Computed values

Gd2Te3 (space group Pnma), (100) surface, 17.9 Å film / HISS / largest spin moment on one atom: 7.082 μB
Hf1 Mo1 O4 (space group I4<sub>1</sub>/amd, No. 141), (110) slab, 5.3 Å slab / r2SCAN+D3(BJ)-ATM / largest spin moment on one atom: 1.428 μB